Computed values

Calculations on the reaction B-O + H2O → B-OH + H-O of one molecule with one B-O bond in borophosphosilicate glass with three B and two P to 14 Si (modelled as Si28B6P4O75) (at one 1.35 Å bond picked as typical, with the attacked B bonded to 3 O, and the leaving O to 1 B and 1 Si at an angle of 142° to the bond, with the molecule beside it, before it reacts) with r2SCAN+rVV10 (remark: the glass is a bond-switching model) yield a distance of the departing oxygen atom from the attacked boron atom of 1.35 Å, a B(attacked)–O(molecule) distance of 3.72 Å, a separation of the migrating hydrogen from the molecule-derived oxygen of 0.98 Å and a distance of the transferred hydrogen atom from the leaving oxygen atom of 4.34 Å.